PBE run on ZrTaCoSi2 [I-4m2], -1% biaxial strain in the (001) plane finished: density of states within about 0.2 eV of the Fermi energy = 0.676 states/eV per atom, degree of spin polarisation around EF = 1.23 %, highest spin magnetic moment among all atomic sites = 1.121 Bohr magnetons, elastic strain energy = 2.676 meV/atom, direction-averaged in-plane stress σip (positive for tension) = -2.616 GPa
PBEsol run on cubic SnPb3O [#221], on the lattice of Ca3SnO (remark: doubtful) finished: density of states within about 0.2 eV of the Fermi energy = 0.298 states/eV per atom
LDA run on cubic CdAg [#227] finished: density of states within about 0.2 eV of the Fermi energy = 0.242 states/eV per atom, mean carrier speed at the Fermi energy = 15.06 10⁵ m/s
PBEsol run on orthorhombic W6Ti [#69], -1.2% biaxial strain in the (001) plane finished: density of states within about 0.2 eV of the Fermi energy = 0.596 states/eV per atom, elastic strain energy = 7.488 meV/atom, direction-averaged in-plane stress σip (positive for tension) = -6.350 GPa
LDA run on V2SSe2 [P-3m1], at 3 GPa finished: density of states within about 0.2 eV of the Fermi energy = 0.747 states/eV per atom, highest spin magnetic moment among all atomic sites = 0.000 Bohr magnetons
PBE run on cubic tungsten monocarbide [#216] finished: density of states within about 0.2 eV of the Fermi energy = 0.515 states/eV per atom, mean carrier speed at the Fermi energy = 4.469 10⁵ m/s
PBEsol run on tetragonal NbBiPb2O6 [#123] finished: density of states within about 0.2 eV of the Fermi energy = 0.190 states/eV per atom
optB88-vdW run on orthorhombic ordered Hf0.5Zr0.5NbN2 [#25] finished: density of states within about 0.2 eV of the Fermi energy = 0.435 states/eV per atom
PBE run on cubic Hg3Tl [#221], on the lattice of MgHg3 finished: density of states within about 0.2 eV of the Fermi energy = 0.273 states/eV per atom
PBE run on monoclinic ordered Ta0.25Nb0.75P [#12] finished: density of states within about 0.2 eV of the Fermi energy = 0.716 states/eV per atom
LDA run on tetragonal Bi6YNa [#123], at 6 GPa finished: density of states within about 0.2 eV of the Fermi energy = 0.447 states/eV per atom
PBEsol run on rhombohedral InCo4Fe2Si [#166] finished: density of states within about 0.2 eV of the Fermi energy = 0.661 states/eV per atom, degree of spin polarisation around EF = -37.34 %, highest spin magnetic moment among all atomic sites = 2.758 Bohr magnetons
rev-vdW-DF2 run on orthorhombic Cu2SeI2 [#47], on the lattice of Cu2SeBr2 finished: density of states within about 0.2 eV of the Fermi energy = 0.791 states/eV per atom
PBEsol run on ordered TiSnS3.5Se0.5, isolated sheet, +3.2% uniaxial strain along a shortest lattice vector, other dimensions held finished: density of states within about 0.2 eV of the Fermi energy = 0.152 states/eV per atom, 2D uniaxial stress σ (positive in tension) = 1.986 N/m
rev-vdW-DF2 run on GeBiInTe4, isolated sheet finished: density of states within about 0.2 eV of the Fermi energy = 0.316 states/eV per atom
PBE run on orthorhombic Al2CuIr [#67], -1.2% biaxial strain in the (010) plane finished: density of states within about 0.2 eV of the Fermi energy = 0.073 states/eV per atom